Calculated properties

Compound  Symmetry  Theory  Calculated minimum vertical gap between the valence and conduction bands [eV]
LiAl(CO3)2  R-3, no. 148  HSE  7.34